Calculated properties

AlGa3SbPAs2 (Pm), (001) in-plane biaxial strain of -0.75% by DFT (PBEsol) => longest center-to-vertex distance in the Al coordination polyhedron 2.486 angstrom, εzz (z normal to the (001) plane) 0.447 %
Zn2InAl3O8 (Cm), -3% biaxial strain in the (010) plane by DFT (PBE) => longest center-to-vertex distance in the Al coordination polyhedron 2.059 angstrom, εzz (z normal to the (010) plane) 3.217 %
GaAl2In2Y3N8 (Cm), +2.4% uniaxial strain parallel to [100] by DFT (PBEsol) => longest center-to-vertex distance in the Al coordination polyhedron 2.420 angstrom, avg. transverse strain εT -0.297 %
AlGa6As6Sb (Cm), P = 4 GPa by DFT (PBEsol) => longest center-to-vertex distance in the Al coordination polyhedron 2.564 angstrom, volumetric change -5.098 %
La2InAl2Sb (Imm2), -1% biaxial strain in the (001) plane by DFT (PBEsol) => longest center-to-vertex distance in the Al coordination polyhedron 2.634 angstrom, εzz (z normal to the (001) plane) 0.758 %
AlGaInN3 (Cmc2_1), P = 10 GPa by DFT (PBEsol) => longest center-to-vertex distance in the Al coordination polyhedron 1.882 angstrom, volumetric change -5.074 %
TiAl2 (Cmmm), -2% uniaxial strain along [010] by DFT (PBE) => longest center-to-vertex distance in the Al coordination polyhedron 2.878 angstrom, avg. transverse strain εT 0.493 %
AlGa2P3 (C222), (010) in-plane biaxial strain of -3% by DFT (PBE) => longest center-to-vertex distance in the Al coordination polyhedron 2.354 angstrom, εzz (z normal to the (010) plane) 2.631 %
Al2Ga4PAs5 (Cm), (100) in-plane biaxial strain of +1.5% by DFT (PBEsol) => longest center-to-vertex distance in the Al coordination polyhedron 2.478 angstrom, εzz (z normal to the (100) plane) -0.716 %
AlGa6P2As5 (Cm), +1% uniaxial strain parallel to [100] by DFT (PBE) => longest center-to-vertex distance in the Al coordination polyhedron 2.482 angstrom, avg. transverse strain εT -0.282 %
CuAl2 (C2/m), (001) in-plane biaxial strain of -1% by DFT (r2SCAN) => longest center-to-vertex distance in the Al coordination polyhedron 2.819 angstrom, εzz (z normal to the (001) plane) 1.200 %
AlSb (Pmmn), +1.6% biaxial strain in the (100) plane by DFT (PBE) => longest center-to-vertex distance in the Al coordination polyhedron 2.905 angstrom, εzz (z normal to the (100) plane) -1.768 %
AlSc2YN4 (Cm), (100) in-plane biaxial strain of +1.5% by DFT (r2SCAN) => longest center-to-vertex distance in the Al coordination polyhedron 2.185 angstrom, εzz (z normal to the (100) plane) -0.577 %
AlGaP2 (Cm), -1.5% uniaxial strain parallel to [010] by DFT (PBE) => longest center-to-vertex distance in the Al coordination polyhedron 2.381 angstrom, avg. transverse strain εT 0.347 %
CoAl (Pmm2), -1.5% uniaxial strain along [001] by DFT (PBE) => longest center-to-vertex distance in the Al coordination polyhedron 3.130 angstrom
InAlN2 (Cm), -0.75% uniaxial strain along [010] by DFT (PBEsol) => longest center-to-vertex distance in the Al coordination polyhedron 1.960 angstrom, avg. transverse strain εT 0.207 %